Calculated properties

* Ti8 V1 (I4/mmm, No. 139): PBEsol mass density 4.965 g cm⁻³, average nearest-neighbor distance ⟨d_NN⟩ 2.700 Å, a-axis length 9.552 Å, unit-cell edge length c 3.181 Å, avg. 1NN shell distance (Ti site) 2.875 Å
* Ag2 Hf1 O6 Se1 (R3, No. 146): HSE06 mass density 7.162 g cm⁻³, average nearest-neighbor distance ⟨d_NN⟩ 1.944 Å, a-axis length 5.265 Å, unit-cell edge length c 16.49 Å, Se-site bond length averaged over the 6 nearest neighbours 1.805 Å
* Au1 Cu1 O2 (R3̄m, No. 166): PBEsol mass density 8.668 g cm⁻³, average nearest-neighbor distance ⟨d_NN⟩ 1.886 Å, a-axis length 3.479 Å, unit-cell edge length c 16.04 Å, Au-site bond length averaged over the 6 nearest neighbours 2.197 Å
* Mg3 Si2 Zn4 (P6̄2m, No. 189): r²SCAN mass density 4.334 g cm⁻³, average nearest-neighbor distance ⟨d_NN⟩ 2.607 Å, a-axis length 6.507 Å, unit-cell edge length c 4.081 Å, Mg-site bond length averaged over the 15 nearest neighbours 3.067 Å
* Ge1 Mo3 Nb3 Pb1 (R3, No. 146): r²SCAN mass density 10.33 g cm⁻³, average nearest-neighbor distance ⟨d_NN⟩ 2.591 Å, a-axis length 7.268 Å, unit-cell edge length c 8.923 Å, Pb-site bond length averaged over the 12 nearest neighbours 2.892 Å
* Nb4 Ni9 Ti2 (P1̄, No. 2): r²SCAN mass density 8.397 g cm⁻³, average nearest-neighbor distance ⟨d_NN⟩ 2.505 Å, a-axis length 5.967 Å, unit-cell edge length b 5.988 Å, unit-cell edge length c 6.935 Å
* TaMo3Te8 (Imm2): r2SCAN+rVV10 mass density 7.896 g cm⁻³, average nearest-neighbor distance ⟨d_NN⟩ 2.734 Å, a-axis length 3.588 Å, unit-cell edge length b 28.12 Å, unit-cell edge length c 6.209 Å, Te-site bond length averaged over the 3 nearest neighbours 2.743 Å
* Co1 Ge1 Rh1 Ti1 (R3m, No. 160): PBEsol mass density 8.939 g cm⁻³, average nearest-neighbor distance ⟨d_NN⟩ 2.553 Å, a-axis length 4.207 Å, unit-cell edge length c 10.27 Å, Ge-site bond length averaged over the 8 nearest neighbours 2.573 Å